DFT results

| formula | symmetry | theory | computed bandgap energy [eV] |
|---|---|---|---|
| LuPaO$_4$ | C2/m, #12 | HSE06 | 4.52 |